First-principles data

Mg-doped polar orthorhombic HfO2 (Pca2₁) with Mg on 3.12% of cation sites and charge-compensating vacancies on 1.56% of O sites, (001) layer biaxially strained by -2%, one Hf31MgO63 quasirandom cell, no configurational averaging
functional: r2SCAN+rVV10
volume per cation site: 32.21 Å³
mean polar displacement of the anions from their fluorite sites: 0.288 Å
mean in-plane stress (positive if tensile): -10.2 GPa

zinc blende ZnO with Be on 33.3% of the cation sites, stress-free, one quasi-random Zn32Be16O48 cell
functional: r2SCAN+rVV10
volume per cation site: 19.63 Å³